{"compound": "wurtzite GaN", "space_group": "P63mc, hexagonal", "system": "Ag substituting for Ga, charge 0, spin 1, about Cs symmetry, nucleus: Ga with 4 N at 1.94 to 1.95 Å, 1.94 Å from the atom with the most spin, mean of 2 alike, the lower in axial coupling's size of 2 such", "method": "DD-PBE0 on HSE06 geometries", "⁶⁹Ga quadrupole coupling constant [MHz]": 8.28, "net spin within the atom's Voronoi cell [electrons]": -0.002}
{"compound": "beta-Ga2O3", "space_group": "C2/m", "system": "Sn on Ga's site next to a vacancy of Ga, charge 0, spin 1, on the Ga site with 4 O at a mean 1.84 Å and the Ga site with 4 O at a mean 1.84 Å, about C2h symmetry, nucleus: Ga with 4 O at 1.82 to 1.86 Å, 4.28 Å from the atom with the most spin, mean of 2 alike", "method": "HSE06", "⁶⁹Ga quadrupole coupling constant [MHz]": 15.5, "EFG asymmetry parameter η": 0.80, "net spin within the atom's Voronoi cell [electrons]": 0.000}